Calculated properties

According to DFT (r2SCAN), Co3Ni4 (Cmcm) has a volume of 10.6 Å³ per atom.

According to r2SCAN+U, CrO(PO4) (P4/n) has a volume of 11.5 Å³ per atom.